First-principles data

| Compound | Space group | Case | expt. | Method | Remark | Result |
|---|---|---|---|---|---|---|
| cubic Ni2CuSn | Fm-3m | - | - | MS2 | - | density of states N(E) averaged over approximately EF ± 0.2 eV 0.521 states/eV per atom; mean carrier speed at the Fermi energy 6.469 10⁵ m/s |
| orthorhombic Li3Ag2F5 | Immm | biaxially strained by +1.6% in the (001) plane | - | r2SCAN | - | conduction-band effective mass 0.93 m_e |
| In2SeS | - | two-dimensional (2D) nanosheet | - | HSE06@PBE | - | calculated min. direct gap 2.283 eV |
| orthorhombic Pb2TiSnO6 | Pmm2 | biaxially strained by -0.75% in the (001) plane | - | LDA | - | hole effective mass mh* harmonically averaged over directions 0.516 m_e; E_strain 0.855 meV per atom; avg. in-plane stress (+ = tension) -1.354 GPa |
| hexagonal MoReSe4 | P-6m2 | - | - | rev-vdW-DF2 | - | density of states N(E) averaged over approximately EF ± 0.2 eV 0.589 states/eV per atom; spin polarisation of the electronic states near the Fermi level 9.99 %; largest atomic spin magnetic moment 0.302 μB |
| SnSe | - | sheet, +3% biaxial strain in its plane | - | r2SCAN | doubtful: it relaxed to a cell whose proportions differ from the given one's by over 8% | IP 5.02 eV |
| orthorhombic FeCoNi2B2 | Fmm2 | - | - | revTPSS | - | density of states N(E) averaged over approximately EF ± 0.2 eV 0.841 states/eV per atom; spin polarisation of the electronic states near the Fermi level -38.49 %; largest atomic spin magnetic moment 2.071 μB |
| orthorhombic CoMnNiS4 | Imma | - | - | WC | - | density of states N(E) averaged over approximately EF ± 0.4 eV 0.542 states/eV per atom; spin polarisation of the electronic states near the Fermi level -7.67 %; largest atomic spin magnetic moment 2.638 μB |
| rhombohedral GaSc3O6 | R3 | biaxially strained by -1% in the (0001) plane | - | HSE06 | - | calculated min. direct gap 6.334 eV |
| monoclinic In5AlP6 | Cm | uniaxial [001] strain of -1.5% | - | r2SCAN+D3(BJ) | - | calculated band gap 1.43 eV |
| cubic KNaSbNbO6 | F-43m | biaxially strained by +3% in the (110) plane | - | PBE | - | ε(0) 68.6 |
| monoclinic Ba3Cd2As4 | C2/m | (100) in-plane biaxial strain of +1%, no out-of-plane cell relaxation | - | PBE | - | average nearest-neighbor distance 2.938 Å; minimum first-shell distance around Ba 3.304 Å; maximum first-shell bond length around barium 4.095 Å |
| hexagonal Li4SrCS | P-6m2 | - | - | LAK | - | conduction-band effective mass 0.34 m_e |
| MgBr2 | - | two-dimensional (2D) nanosheet | - | PBEsol | - | conduction-band effective mass 0.40 m_e |
| FeNiO2 | P4/mmm | -2.25% biaxial strain in the (001) plane, other dimensions held | - | PBE | - | average nearest-neighbor distance 2.107 Å; minimum first-shell distance around Fe 2.107 Å; maximum first-shell bond length around iron 2.108 Å |
| monoclinic AlBNP | Cm | - | - | r2SCAN+rVV10 | - | volume 12.7 Å³/atom |
| tetragonal Li2CdSiS4 | I-4 | - | - | PBEsol+D3(BJ) | - | hole effective mass mh* harmonically averaged over directions 1.258 m_e |
| β-LiAl | Fd-3m | biaxially strained by -1% in the (111) plane | - | PBE | - | density of states N(E) averaged over approximately EF ± 0.2 eV 0.175 states/eV per atom; mean carrier speed at the Fermi energy 5.492 10⁵ m/s; E_strain 1.306 meV per atom; avg. in-plane stress (+ = tension) -1.367 GPa |
| cubic Er | Fm-3m | - | Er (hcp, P63/mmc): ordered moment = 9 μB (for Er, neutron diffraction) | PW91 | - | density of states N(E) averaged over approximately EF ± 0.2 eV 14.54 states/eV per atom; spin polarisation of the electronic states near the Fermi level -90.14 %; largest atomic spin magnetic moment 2.562 μB |
| L12 FeNi3 | - | - | saturation moment per atom = 1.22 μB (single crystal, 300 K, atomically ordered, volume magnetization) | PBE | - | total magnetic moment per atom 1.18 Bohr magnetons per atom |
| Bi3SbSe6 | - | two-dimensional (2D) nanosheet | - | HSE06@PBE | - | IP 6.10 eV |
| monoclinic InScO3 | C2/m | - | - | HSEsol | - | calculated min. direct gap 4.539 eV |
| orthorhombic SnO | Pmn21 | biaxially strained by +1.2% in the (010) plane | - | rVV10 | - | softest optical mode frequency at q = 0 (negative if unstable) 94.53 cm^-1 |
| BaCaSn2O6 | P4/mmm | - | - | rigid-ion Morse (force field) | - | C44 82.64 GPa; isotropic Poisson ratio (VRH) 0.259; longitudinal sound velocity vl (polycrystalline) 6.615 km s⁻¹; isotropic aggregate VS 3.774 km s⁻¹; Debye temperature from elastic constants 524.6 K |